Q: What does HSE06 give for Ag₂ZnBr₂I₂ (P1)?
A: The calculated band-gap energy is 3.20 eV.

Task: estimate the LAK result for NbRu₅Ge₄ (P4/mmm).
Answer: density of states within about 0.2 eV of the Fermi energy 0.418 states/eV per atom

Q: What does B1WC give for GaAl₅SbAs₅ (Pmm2) ([100]–[010] shear strain: +1.5%)?
A: The calculated lowest direct bandgap is 1.725 eV.

Q: What does rev-vdW-DF2 give for HfWS4 (C2/m)?
A: The density of states within about 0.2 eV of the Fermi energy is 0.498 states/eV per atom.

Q: What does PBEsol give for CsBe4Sb3 (P4/mmm)?
A: The E_form is 0.06 eV/atom.

Task: estimate the r2SCAN result for Y₄CoNi₃Sn₂ (Cm).
Answer: calculated band-gap energy 0.00 eV

Q: What does r2SCAN give for Sc₃Cu₂Hg (P4/mmm)?
A: The calculated band-gap energy is 0.00 eV.

Task: estimate the r2SCAN result for RuAl₃ (P6₃/mmc) (ε_biax = +2% in the (11-20) plane) (remark: doubtful).
Answer: elastic strain energy 10.37 meV atom⁻¹

Task: estimate the PBEsol result for Co₄Ga₃Sn (R-3m) (remark: without LO-TO splitting).
Answer: highest-frequency Γ mode without LO–TO splitting 236 cm^-1

Task: estimate the MACE-MPA-0 (machine-learned potential) result for RuCo₂Si₄ (R-3m).
Answer: single-crystal elastic constant C11 147.4 GPa, single-crystal elastic constant C12 161.2 GPa, single-crystal elastic constant C13 116.4 GPa, single-crystal elastic constant C33 316.6 GPa and single-crystal elastic constant C44 111.9 GPa

Task: estimate the r2SCAN result for Mg₂SnGe₂O₈ (C2/m).
Answer: E_form -2.19 eV/atom

Q: What does r2SCAN give for Y₂SnC (P6₃/mmc) (under uniaxial strain of -2.4% in the [11-20] direction)?
A: The average transverse strain is 0.512 %.

Q: What does DD-r²SCANH give for YLuAl2O6 (P-3m1) (+2% uniaxial strain along [1-100], other dimensions held)?
A: The calculated band-gap energy is 6.39 eV.

Q: What does vdW-DF3-opt1 give for Bi₂SbTe₃ (P-3m1)?
A: The E_form is -0.19 eV/atom.

Task: estimate the HSE06+D3 result for C₂H₆N₁₀S₂ (P-1) (ε_biax = -1% in the (001) plane).
Answer: mean atomic volume 10.5 Å³/atom

Q: What does HSE06 give for 3R-LaCuO₂ (ε_biax = -3% in the (11-20) plane) (remark: doubtful)?
A: The harmonic average of the effective mass of holes over crystal directions is 2.167 m_e.

Q: What does PBEsol give for Pt₃Mn₄ (R3) (remark: not the ground state)?
A: The calculated band-gap energy is 0.00 eV.

Task: estimate the r²SCAN+D3(BJ) result for C6H5FN2 (P-1) (at 3 GPa) (remark: doubtful).
Answer: electron effective mass 4.55 m_e

Q: What does PBEsol give for TiTaCo₄Ag₂ (P-4m2)?
A: The mass density is 10.95 g/cm³, the average distance from each atom to its closest neighbor is 2.574 Å, the lattice constant a is 3.640 Å, the c lattice constant is 7.788 Å and the mean bond length between the Ta site and its 12 nearest neighbours is 2.640 Å.

Task: estimate the PBEsol result for W2MoSi2 (P4/mbm).
Answer: mean atomic volume 14.2 Å³/atom

Task: estimate the PBEsol result for Nb2MoSi2 (P4/mbm).
Answer: mean atomic volume 15.1 Å³/atom

Task: estimate the HSE06 result for Ru2Ni3Ag3 (Pmm2) (remark: doubtful: it includes the strain energy of another functional's geometry).
Answer: E_form 0.38 eV/atom

Task: estimate the CHGNet 0.3.0+D3(BJ) (machine-learned potential) result for Zn₄AlGaO₇ (P6₃/mmc) (ε_biax = +3% in the (0001) plane).
Answer: mean atomic volume 11.6 Å³/atom

Task: estimate the WC result for MoCo2Pt (I4/mmm) (at 5 GPa).
Answer: net magnetic moment μ 0.00 μ_B/atom